crystal	space group	case	functional	remark	highest phonon wavenumber at q = 0 (without LO–TO splitting) [1/cm]
Ag2Cu3Pt	P-3m1	at the lattice parameters of NiCu3Ag2	MACE-MPA-0 (machine-learned potential)	without LO-TO splitting	235